formula  space group  system  functional  average DOS within approximately ±0.2 eV of the Fermi level [states/eV per atom]
IrNi3Ge2Si2  Pm  +3% isotropic strain within the (100) plane  r2SCAN  0.308